{"formula": "CuGa2AsS2", "sg": "I-4m2, no. 119", "xc": "DFT (r2SCAN)", "cell volume per atom [Å^3/atom]": 20.0}
{"formula": "TiSn7O16", "sg": "Immm, no. 71", "xc": "hybrid DFT (HSE06)", "cell volume per atom [Å^3/atom]": 11.8}